DFT results

At the DFT (PBEsol) level, BaAu2Sn2 (#139) (+4.5% shear strain between [110] and [001]) shows a lowest optical phonon frequency at Γ (imaginary shown as negative) of 44.98 cm⁻¹.
At the optB88-vdW level, In2Ti2O7 (C2/m) (-2% biaxial strain in the (001) plane) shows a strain energy of 6.773 meV atom⁻¹ and an average in-plane stress (tensile positive) of -3.908 GPa.